| crystal | system | functional | remark | mean NN distance dNN of Ga [Å] | Ga off-center displacement [Å] | avg. NN bond length of the replaced host atom (undoped) [Å] |
|---|---|---|---|---|---|---|
| In-site-doped InP (F-43m) with 6.1×10²⁰ Ga atoms per cm³ (3.12% of that sublattice) | periodic array of neutral dopants, at the undoped r2SCAN+rVV10 lattice, site symmetry -43m | r²SCAN | not checked against measurements | 2.405 | 0.00 | 2.549 |